According to PET-MAD-S 1.6 (machine-learned potential), ordered HgS₀.₅Se₀.₅ [P4̄m2, tetragonal] (+0.5% [001] uniaxial strain) has an average volume per atom of 27.9 Å^3/atom.
As measured, Co (Fm-3m) has a saturation moment per atom of 1.7 μB (close-packed cubic). At the LDA (VWN) level, fcc Co shows a net magnetization of 1.55 μB per atom.
According to LDA, CrTiC [P3m1, trigonal] has a net magnetization of 0.06 μB per atom.
At the PW91 level, a sheet of Nb2CO2 (-1% biaxial strain in its plane) shows a D(E) averaged from about 0.2 eV below to about 0.2 eV above EF of 0.204 states/eV per atom.